monoclinic HfO2(-111), initially bare, with O replaced by 2 Br at 5.3 per nm², recoil ejection of HfBr2 from the surface, kick along the outward surface normal applied to HfBr2 as a unit, 3 Hf-Br and 1 Hf-O surface bonds, Hf 2.07 Å beneath the topmost atom, 1.31 nm² supercell, T = 0 K / PBEsol on r²SCAN geometries (remark: not checked against measurements) / E_removal (neutral HfBr2 to infinite separation, unrelaxed) 11.12 eV
BN (F-43m), Zn on B's site next to a vacancy of B, in the lowest form on its migration path / GGA-PBEsol (remark: the pair may not be bound; not checked against measurements) / relaxation volume (charge state -4, electron reservoir at the VBM) 13.9 Å3 / relaxation volume for q = -4, EF at the CBM 12.2 Å3
ordered Hf0.5Zr0.5O2 (Pc, no. 7), H interstitial complexed with a W-for-Hf substitution, polar orthorhombic phase, Hf and Zr in alternate (001) planes, charge 0, spin 1/2, about C1 symmetry, nucleus: O with 1 W at 2.12 Å, 2 Zr at 2.16 to 2.30 Å and 1 Hf at 2.26 Å, 2.12 Å from the atom with the most spin / HSE / isotropic hyperfine parameter a for ¹⁷O 1.54 MHz / anisotropic ¹⁷O hyperfine coupling constant b (A∥ = a + 2b) -4.32 MHz / site spin magnetisation (Voronoi-cell integration) 0.036 electrons / local p-channel spin population (PAW-sphere projection) 0.008 electrons
F-terminated Si(100)-(2×1) (one F per dimer atom), etch step (*Si)2(*SiF)SiF + NF3(g) → (*Si)(*SiF)SiF2 + *Si(NF2) (NF3 breaking the Si-Si back bond), A_cell = 1.18 nm² / r²SCAN+rVV10 (remark: other bonds change too) / final-state length of the newly formed Si–F bond 1.60 Å / final-state length of the newly formed Si–N bond 1.91 Å
aqueous conversion of [Pb(SO4)2(H2O)3]²⁻ (roughly square pyramidal, singlet, ligand bound by 2 sulfuryl O) to [Pb(SO4)2]²⁻ (pyramidal, with the ion at the apex, singlet, ligand bound by 4 sulfuryl O), balanced by liquid water; ligand, in any protonation state: sulfate / ωB97M-V/SMD//B3LYP-D4 with no outer waters (remark: not checked against measurements) / Gibbs energy change under standard-state conditions at 25 °C -15.3 kJ/mol
baddeleyite (zirconium(IV) oxide), Ni-for-Zr substitution, overall spin moment 2 μB when the defect charge is 0, 1 μB when it is -1 / r²SCAN (remark: the same atoms are lower as another defect; the spin is unsure; from an extrapolated curve; such values missed their lab check) / Franck–Condon energy EFC in final charge state 0, from the ground-state geometry of initial charge state -1 0.84 eV / Huang–Rhys S of the final charge state 0 after a vertical transition at the geometry of charge state -1 21
gas-phase formation of TaH(CH3)3Cl and GeH3Cl from Ta(CH3)3Cl2 and GeH4 via ligand exchange / PW6B95-D3(BJ)//ωB97X-D3(BJ) (remark: not checked against measurements) / activation enthalpy at 298 K relative to the separated reactants on the singlet surface 124.1 kJ/mol
the reaction CCC* → C2* + C* on Al/Cu-terminated η2-CuAl(001) (axes b < c < a) / rev-vdW-DF2 (remark: this method missed its lab check) / reaction barrier measured from the adsorbed reactant 1.07 eV
InSb (F-43m) with C on 3.12% of the Sb sites (4.5×10²⁰ cm⁻³), periodic array of neutral dopants, at the undoped r2SCAN+rVV10 lattice, no spin-orbit coupling / r²SCAN (remark: the same calculation in HSE06 missed its lab check; the doped cell's gap is inverted) / absorption-edge blueshift 0.156 eV
alpha-aluminum(III) oxide (R-3c, no. 167), Hf-for-Al substitution complexed with a Cl-for-O substitution, charge +1, spin 1/2, about C1 symmetry, nucleus: Cl with 3 Al at 2.13 to 2.27 Å and 1 Hf at 2.37 Å, part of the defect, 2.37 Å from the atom with the most spin / r²SCAN on HSE06 geometries / eQV_zz/h for ³⁵Cl 13.9 MHz / site spin magnetisation (Voronoi-cell integration) 0.066 electrons
GeS2 in the amorphous state, one HCl molecule, at one cell's bottleneck, in a ring of 12 Ge and 12 S atoms, centred 2.68 Å from the nearest atom of the undisturbed glass, closest contact H to S 2.26 Å, at the transition state / r²SCAN+rVV10 (remark: a learned potential made the glass; for the intact gas, which may also react with the glass; the top is approximate, as no saddle converged) / net Bader charge on the molecule -0.04 e / length of the intramolecular bond (r_intra) 1.295 Å / displacement of the most displaced atom of the amorphous host 0.45 Å / energy cost of deforming the glass 0.24 eV
a stack of MoSe2, WSe2 and WSe2 (bottom to top) in AbA CaC AcA stacking, sites lettered from the bottom, anions in capitals, strained to a common lattice / optB86b-vdW (remark: not checked against measurements; sensitive to the choice of valence shells) / interlayer adhesion energy per interface 25.10 meV/Å^2